Computed values

Compound & Symmetry & Functional & Mean atomic volume [Å³ per atom] \\
\hline
Ca$_2$La$_4$NOSn$_2$ & No. 139 & HSE06 hybrid DFT & 25 \\